Simulation summary

## monoclinic HfO2 in P21/c, As on O's site, on the O site with 3 Hf neighbours at a mean 2.08 Å, net spin 0 μB at charge +3 and 1 μB at charge +2, in a metastable form at charge +3
DD-r2SCAN results
remark: it has rearranged away from the named sites; one charge is never the lowest (negative U); other motions may carry the capture; the host also self-traps holes; such barriers missed their lab check, and real ones can be far lower
ΔE_b for h⁺ capture (Marcus), initial charge state +2: 0.25 eV